Calculated properties

La2 Mg1 O6 Sn1 [R3̄, no. 148] (+2.4% [0001] uniaxial strain, lateral dimensions fixed) was studied in HSE06, where its lowest optical phonon at the zone centre (negative if imaginary) equals -50.74 cm⁻¹.
AgReO4 [I-4] was studied in r2SCAN, where its lowest optical phonon at the zone centre (negative if imaginary) equals 33.60 cm⁻¹.
Within SevenNet-l3i5 (machine-learned potential), Pd1 V5 [Cmmm, no. 65] (ε_[001] = -0.75%, uniaxial) is found to have a lowest optical phonon at the zone centre (negative if imaginary) of -56.34 cm⁻¹.
Cs4Na2Li2TeSe3 [Fmm2] (at 6 GPa) was studied in r2SCAN, where its lowest optical phonon at the zone centre (negative if imaginary) equals 52.48 cm⁻¹.
CsRbAuF6 [Cm] was studied in PET-MAD-S 1.6 (machine-learned potential), where its lowest optical phonon at the zone centre (negative if imaginary) equals 65.80 cm⁻¹.
Ga2 Zr1 [P6/mmm, no. 191] was studied in SOGGA, where its lowest optical phonon at the zone centre (negative if imaginary) equals 45.79 cm⁻¹.
Within HSE06, Ac1 Lu1 Te3 [Cmcm, no. 63] is found to have a lowest optical phonon at the zone centre (negative if imaginary) of 41.65 cm⁻¹.
Ag2 Ga2 S1 Se3 [C2, no. 5] ((001) biaxial strain, ε∥ = +1.6%, ε⊥ = 0) was studied in SevenNet-0 (machine-learned potential), where its lowest optical phonon at the zone centre (negative if imaginary) equals 36.42 cm⁻¹.